Simulation summary

* a-SiO2 slab with 4.1 surface OH per nm², reaction O-H* + HfCpCl3 → O-Hf(C5H5)Cl2* + HCl (HfCpCl3 = trichloro(cyclopentadienyl)hafnium) at a full inhibitor layer of bis(dimethylamino)dimethylsilane (bound by SiMe2(NMe2)2 + H* → SiC4H12N* + C2H7N; 2.1 per nm²), 1.45 nm² periodic slab, gas held at 10 Pa: transition-state theory on HSE06-D3(BJ)//r²SCAN+rVV10 (remark: not checked against measurements; one patch of a glass that a learned potential made; the slab has a lower form; with estimated vibrations) Arrhenius activation energy of the reaction from the adsorbed state (250 °C) 1.09 eV, log10 of the rate constant of the reaction from the adsorbed state in s⁻¹ (250 °C) 0.7, log10 of the reverse rate constant in s⁻¹ (250 °C) 10.9, log10 of the reaction probability per collision (250 °C) -9.8